Computed values

Sb(0001) on TiO2(100) (rutile structure)
functional: r²SCAN+rVV10
remark: this method failed a lab check: a work of adhesion's change between two substrates
W$_{sep}$: 0.30 J/m^2
work of adhesion (limited to the metal's work of cohesion): 0.30 J/m^2
Young's contact angle: 90 °

cubic Rb$_2$SnCl$_6$(110) covered by cubic C(110)
functional: r²SCAN+rVV10
W$_{sep}$: 0.17 J/m^2
interface dipole: 0.03 eV

Cu(001) on AlPO4(10−12) (berlinite structure)
functional: r²SCAN+rVV10
remark: this method failed a lab check: a work of adhesion's change between two substrates
W$_{sep}$: 0.65 J/m^2
work of adhesion (limited to the metal's work of cohesion): 0.65 J/m^2
Young's contact angle: 133 °

rhombohedral CuRhO$_2$(10$\bar{1}$4) covered by monoclinic Y$_2$SiO$_5$(10$\bar{1}$)
functional: r²SCAN+rVV10
W$_{sep}$: 1.07 J/m^2
interface dipole: -0.77 eV